* hydroxylated β-Ga<sub>2</sub>O<sub>3</sub> substrate, (010) face, OH site density 5.8 nm^-2 (terminal) and 5.8 nm^-2 (bridging), reaction OH* + N2H4 → NHNH2* + H2O (surface group's replacement), cell cross-section 1.37 nm² parallel to the surface: rev-vdW-DF2//r2SCAN+rVV10 (remark: not checked against measurements; the barrier may be largely the molecule's release from another site; the path ends above the lowest product, and the step's own rise may be far lower) overall barrier (largest rise from any state to a later one, desorption included) 2.01 eV
* amorphous In-Ga-Zn oxide (In:Ga:Zn = 3:1:2), In atom (bonded to 6 O; to 7 O without the defect; 2.93 Å from the defect) at interstitial H (charge +1; as a hydroxyl; nearest metals Ga at 2.3 Å, In at 2.7 Å, In at 2.7 Å, In at 2.9 Å and In at 2.9 Å): DFT (r2SCAN) (remark: such values missed their lab check, which had only other elements; a learned potential made the glass; includes a lasting rearrangement of the glass) quadrupole coupling C_Q of ¹¹⁵In -187 MHz, field-gradient asymmetry η 0.09
* Ge(100)-(2×1) with one H on each dimer atom and adsorbed GeH<sub>4</sub>, coverage 0.78 × 10¹⁴ cm⁻², molecular state: r2SCAN+rVV10 (remark: not checked against measurements) adsorption energy (negative if bound) -0.21 eV
* Si-C bond of SiF<sub>3</sub>-CH<sub>2</sub>OH cleaved by water in aqueous solution (a cluster model of an as-made or plasma-treated low-k film), +3 explicit H2O, pure H2O, associative: B3LYP-D4/C-PCM (remark: this method missed its lab check) Gibbs energy rise at 25 °C (between the two points that set ωB97M-V's barrier) 138.6 kJ/mol
* Si<sub>3</sub>H<sub>8</sub>(ads) → SiH<sub>3</sub>SiH<sub>2</sub>SiH<sub>2</sub>(ads) + H(ads) on Si-terminated CoSi<sub>2</sub>(111), acac-precovered at 3.4 nm⁻², 1.49 nm² cell, acac: acetylacetonate: rev-vdW-DF2 (remark: this method missed its lab check on clean surfaces' barriers; the layer has a lower arrangement that the search missed; the clean surface's cell may differ in width; the clean surface's value is doubtful; it binds differently on the clean surface) energy of the transition state less that on the clean surface, both relative to the gas 1.23 eV
* reaction Co(tmeda)Cl2* → Co(CH3N(CH2)CH2CH2N(CH3)CH3)Cl2* + H* on Co/Si-terminated CoSi(100) precovered with 2.6 N(CH3)2 per nm², 1.56 nm² cell, tmeda: tetramethylethylenediamine: harmonic transition-state theory on RPBE//rev-vdW-DF2 (remark: an adsorbed state may be short-lived; the barrier may be far too high, as the path may not begin at the reactant's lowest pose; may be too fast, as any rise to the separated fragments isn't counted; the reactant is unbound in this method, so this means little) log10 of the forward rate constant in s⁻¹ (200 °C) -3.4, log10 of the forward rate constant in s⁻¹ (300 °C) -0.5, log10 of the forward rate constant in s⁻¹ (400 °C) 1.6
* gallium zinc oxide (amorphous, 1 Ga per 2 Zn), O atom (neighbours Ga at 1.81 Å (which has 4 O), Ga at 1.83 Å (4 O), Zn at 2.01 Å (4 O)), melt-quench model no. 3, without defects, 1 eV smearing, energy calibration from the experimental ZnO peak position: r2SCAN with a full core hole (remark: such values missed their lab check; a learned potential made the glass) onset of the O K-edge absorption (where the cross-section reaches 0.25 Mb) 532.62 eV, centroid of the O K-edge absorption (over 528 to 548 eV) 538.68 eV, peak energy of the O K-edge absorption (the only peak) 535.3 eV
* rock-salt AlN with 12.5% of the cations replaced by Mg and 4.17% of the N atoms removed for charge neutrality, zero stress, one Al<sub>42</sub>Mg<sub>6</sub>N<sub>46</sub> special quasirandom structure (SQS): r2SCAN+rVV10 volume per cation site 16.99 Å³
* gaseous Pd(NH2)(acac)⁺, doublet, cation of: (acetylacetonato)(amido)palladium: ωB97X-D3(BJ) Hirshfeld charge on the Pd atom 0.80 e, Hirshfeld charge on the amido ligand 0.17 e, Hirshfeld charge on the acetylacetonato ligand 0.03 e, Hirshfeld spin population on the Pd atom 0.19, Hirshfeld spin population on the amido ligand 0.80, Hirshfeld spin population on the acetylacetonato ligand 0.01
* gaseous GaCl(NMe2)2, name: chlorobis(dimethylamido)gallium: binary-encounter-Bethe (BEB) theory on G0W0 levels//ωB97X-D3(BJ) (remark: not checked against measurements) electron energy at the peak of the ionization cross section 74 eV
* α-Al2O3 (space group R-3c), Ca on Al's site next to Zr on Al's site, charge +2, spin 1, about C1 symmetry, nucleus: Al with 6 O at 1.80 to 2.03 Å, 1.97 Å from the atom with the most spin, mean of 2 alike: PBEsol on HSE06 geometries quadrupole coupling eQVzz/h of ²⁷Al 4.92 MHz, net spin on the atom (in its Voronoi cell) -0.005 electrons
* reaction Hhfac* → hfac* + H* on Al/Cu-terminated η2-CuAl(001) (axes b < c < a), Hhfac: hexafluoroacetylacetone (enol), hfac: hexafluoroacetylacetonate: r2SCAN+rVV10//rev-vdW-DF2 (remark: the same calculation in rev-vdW-DF2 missed its lab check; the surface itself rearranges) activation barrier from the adsorbed reactant 0.78 eV, energy of the transition state relative to the gas-phase reactant -2.44 eV
* HfO2 (space group Pca21), W on Hf's site, net spin 0 μB at charge +2 and 1 μB at charge +1: hybrid DFT (HSE06) (remark: such energies were too low in their lab check) vertical emission energy if radiative (electron capture at charge +2) 2.11 eV, vertical photoionization energy (electron release from charge +1) 4.06 eV, vertical emission energy if radiative (hole capture at charge +1) 2.03 eV, vertical photoionization energy (hole release from charge +2) 3.98 eV
* gaseous InH2(OiPr), name: dihydrido(isopropoxo)indium: G0W0@ωB97X-D3(BJ)//ωB97X-D3(BJ) binding energy of occupied level 1 (counted from the highest, with levels of like energy grouped) 9.6 eV
* amorphous In-Zn oxide (In:Zn = 1:1), Zn atom (bonded to 4 O; 3.87 Å from the defect) at interstitial H (charge +1; as a hydroxyl; nearest metals Zn at 2.5 Å, Zn at 2.5 Å, In at 2.6 Å, Zn at 2.9 Å and Zn at 2.9 Å): HSE06 on r2SCAN geometries (remark: such values missed their lab check; a learned potential made the glass) quadrupole coupling C_Q of ⁶⁷Zn 26.7 MHz
* Cl-adsorbed Si(111) (θ = 10.4 Cl/nm², clean starting surface: 2×2 with adatoms and rest atoms), removal of one surface atom as SiCl2(g), simulation cell with a 1.53 nm² cross-section parallel to the surface: r2SCAN+rVV10 (remark: not checked against measurements; a rebuilt layer, which a real surface needn't reach; an upper bound) removal energy (at the easiest site found, with any ligands taken from the surface) 1.82 eV